Q: What does DFT-r2SCAN give for Y3PSb2 in Fmmm?
A: The lattice parameter along the a axis is 6.052 Å, the b-axis length is 6.053 Å, the lattice parameter c is 18.07 Å, the mass density is 5.429 g/cm3, the mean NN distance is 2.927 Å and the mean interatomic distance between phosphorus and its 6 nearest neighbouring atoms is 2.959 Å.

Q: What does DFT-HSE06 give for Pt substituting for Sc (site 3 of 3) in B-type Sc2O3 in C2/m (1 in 12)?
A: The lattice parameter along the a axis is 13.20 Å, the b-axis length is 3.201 Å, the lattice parameter c is 8.003 Å, the ⟨dNN⟩ (dopant site, 6-fold coordination) is 2.134 Å and the relative variation of the volume per atom is 0.246 %.